- CrFeGa<sub>2</sub> [P4/mmm, #123], uniaxial strain ε = +2.4% along [110]: DFT-PBE density of electronic states g(E) within roughly 0.4 eV on either side of the Fermi level 0.730 states/eV per atom, maximum local spin moment 2.767 Bohr magnetons, energy difference ΔE with respect to the unstrained lattice 3.934 meV/atom, stress along the uniaxial loading direction (positive for tension) 4.138 GPa
- Cd<sub>2</sub>SeTe [P3m1, #156]: SevenNet-l3i5 (machine-learned potential) modulus of rigidity (Hill average) 11.97 GPa, E<sub>Hill</sub> 32.42 GPa, elastic stiffness c11 53.56 GPa, elastic stiffness c12 32.05 GPa, elastic stiffness c13 24.80 GPa, elastic stiffness c33 62.69 GPa
- MnFeAuAl [F-43m]: DFT-PBEsol bulk modulus K 175 GPa
- Ba<sub>2</sub>Cu<sub>2</sub>PSb [P-6m2, #187], +2% biaxial (0001) strain at constant perpendicular cell length: DFT-PBEsol calculated band-gap energy 0.00 eV
- PbSn [Pmma]: DFT-PBE volume per atom 40.0 Å3/atom
- HgZnO2 [Cmmm]: rSCAN calculated band-gap energy 0.00 eV
- Pb3ZrTi2O9 [P4/mmm]: PBE+U (remark: without LO-TO splitting) ω<sub>max</sub>(Γ) 706 cm⁻¹
- Cd<sub>3</sub>SeTe<sub>2</sub> [I-4m2, #119]: DFT-PBEsol m<sub>e</sub>* 0.05 m_e
- Zn<sub>2</sub>STe [P3m1, #156]: Stillinger-Weber (force field) elastic stiffness c44 26.09 GPa, Poisson's ratio (Hill) 0.341, longitudinal acoustic velocity (polycrystalline average) 5.371 km s⁻¹, polycrystalline shear wave velocity 2.640 km s⁻¹, Debye temperature (elastic) 305.5 K
- AgF<sub>2</sub>, freestanding sheet: HSEsol (remark: doubtful: this k-mesh is coarse for a metal) vacuum work function 7.73 eV
- β-Pb<sub>3</sub>P<sub>2</sub>O<sub>8</sub> [R-3m, #166]: DFT-PBE (remark: doubtful: it includes the strain energy of another functional's geometry) formation energy per atom -1.83 eV per atom; vs measured: Pb3P2O8 (hexagonal): formation enthalpy = -2655 kJ/mol, or -2.117 eV/atom
- SnZnSeTe [Pm], -3% biaxial strain in the (001) plane: DFT-r2SCAN distance from zinc to the furthest atom in its first coordination sphere 2.569 angstrom